Calculated properties

Formula; System; Method; Remark; Binding energy per atom against isolated adatoms (positive if bound) [eV]
Sb 6-mer on clean Si(100) reconstructed p(2×2) with buckled dimers; lowest-energy structure found, unreacted with the surface; HSE06+D3(BJ)//r²SCAN+rVV10; "the same calculation in r2SCAN+rVV10 missed its lab check; the intact adatom is only metastable"; 0.68